DFT results

At the rev-vdW-DF2 level, the reaction CH3CH* → CH3C* + H* on Al-terminated NiAl(100) shows a TS C···H distance (bond cleavage) of 1.82 angstrom, a rigid-slab imaginary frequency at the first-order saddle point, given as a positive number of 913 cm⁻¹, a net Bader charge on the adsorbate in the activated complex of -1.92 e and a zero-point vibrational energy correction to the forward reaction barrier of -0.20 eV. At the rev-vdW-DF2 level, the reaction CHCHCCHCH* → CHCHCCHC* + H* on Al/Cu-terminated η2-CuAl(001) (axes b < c < a) shows a TS C···H distance (bond cleavage) of 1.93 angstrom, a rigid-slab imaginary frequency at the first-order saddle point, given as a positive number of 656 cm⁻¹, a net Bader charge on the adsorbate in the activated complex of -2.82 e and a zero-point vibrational energy correction to the forward reaction barrier of -0.17 eV. At the rev-vdW-DF2 level, the reaction Ni(Me-amd)2* → Ni(CH3NC(CH3)NCH2)(Me-amd)* + H* on Ni/Si-terminated NiSi(111) precovered with 7.8 Ni per nm² (1.54 nm² cell, Me-amd: N,N'-dimethylacetamidinate) (remark: the surface itself rearranges) shows a TS C···H distance (bond cleavage) of 1.58 angstrom, a rigid-slab imaginary frequency at the first-order saddle point, given as a positive number of 948 cm⁻¹, a net Bader charge on the adsorbate in the activated complex of -1.04 e and a zero-point vibrational energy correction to the forward reaction barrier of -0.12 eV. At the rev-vdW-DF2 level, the reaction Ru(C6H6)(tmm)* → Ru(CH2C(CH)CH2)(C6H6)* + H* on Ru(0001) precovered with 10.1 H per nm² (1.59 nm² cell, tmm: trimethylenemethane) (remark: the search may have missed a lower arrangement of the layer) shows a TS C···H distance (bond cleavage) of 1.55 angstrom, a rigid-slab imaginary frequency at the first-order saddle point, given as a positive number of 812 cm⁻¹, a net Bader charge on the adsorbate in the activated complex of -0.08 e and a zero-point vibrational energy correction to the forward reaction barrier of -0.16 eV. At the rev-vdW-DF2 level, *CH3C(O)2CHC(CH)O + *O → *CH3C(O)2CHC(C)O + *OH on Ir(100) shows a TS C···H distance (bond cleavage) of 1.40 angstrom, a length of the forming H-O bond in the transition state of 1.27 angstrom, a rigid-slab imaginary frequency at the first-order saddle point, given as a positive number of 1570 cm⁻¹, a net Bader charge on the adsorbate in the activated complex of -2.01 e and a zero-point vibrational energy correction to the forward reaction barrier of -0.13 eV. According to rev-vdW-DF2, the reaction CH3CH2I* → CH2CH2I* + H* on Mo(110) precovered with 1.7 C6H6 per nm² (1.75 nm² cell) (remark: the saddle is mainly another motion than the bond's breaking; a reactant or product has no intact minimum; further bonds break past the saddle) has a TS C···H distance (bond cleavage) of 1.17 angstrom, a rigid-slab imaginary frequency at the first-order saddle point, given as a positive number of 23 cm⁻¹, a net Bader charge on the adsorbate in the activated complex of -0.44 e and a zero-point vibrational energy correction to the forward reaction barrier of -0.07 eV. At the rev-vdW-DF2 level, the reaction Rh(EtCp)(chd)* → Rh(cyclo[C(CHCH3)CHCHCHCH])(chd)* + H* on Rh(111) precovered with 1.3 (EtCp) per nm² (1.57 nm² cell, chd: 1,3-cyclohexadiene) shows a TS C···H distance (bond cleavage) of 1.44 angstrom, a rigid-slab imaginary frequency at the first-order saddle point, given as a positive number of 835 cm⁻¹, a net Bader charge on the adsorbate in the activated complex of 0.00 e and a zero-point vibrational energy correction to the forward reaction barrier of -0.17 eV. At the rev-vdW-DF2 level, the reaction Ni(tmeda)(C2H5)Cl* → Ni(tmeda)(C2H4)Cl* + H* on Al-terminated Ni2Al3(10-11) (tmeda: tetramethylethylenediamine) (remark: further bonds break past the saddle) shows a TS C···H distance (bond cleavage) of 1.55 angstrom, a rigid-slab imaginary frequency at the first-order saddle point, given as a positive number of 1278 cm⁻¹, a net Bader charge on the adsorbate in the activated complex of -3.05 e and a zero-point vibrational energy correction to the forward reaction barrier of -0.18 eV.